Calculated properties

| Formula | System | Theory | Remark | Result |
|---|---|---|---|---|
| amorphous In-Ga-Zn oxide (In:Ga:Zn = 1:1:4) | Zn atom (neighbours O at 1.90, 2.00, 2.01, 2.10 and 2.49 Å; nearest metal Zn at 2.77 Å; 4.0 Å from the defect) at an O vacancy (charge +1; the missing O was bonded to 2 Ga and 1 Zn; nearest metals Ga at 1.6 Å, Zn at 1.8 Å, Ga at 2.0 Å, Ga at 3.3 Å and Ga at 3.4 Å) | HSE06 on r2SCAN geometries | not checked against measurements; a learned potential made the glass; it may ionize in a larger cell; the isotropic part lacks core polarization; this form is never the stable one in HSE06 | isotropic ⁶⁷Zn hyperfine coupling 23.3 MHz; principal ⁶⁷Zn hyperfine value (smallest in size) 22.6 MHz; principal ⁶⁷Zn hyperfine value (middle in size) 22.7 MHz; principal ⁶⁷Zn hyperfine value (largest in size) 24.7 MHz |
| reaction Ru(tmm)(CO)3* → Ru(CO)3* + tmm* on Ru(0001) precovered with 3.8 NH per nm² | 1.59 nm² cell, tmm: trimethylenemethane | RPBE//rev-vdW-DF2 | an adsorbed state may be short-lived; the barrier may be too high, as the path starts above the reactants' lowest state; DFT didn't follow the whole path | activation barrier from the adsorbed reactant 0.83 eV |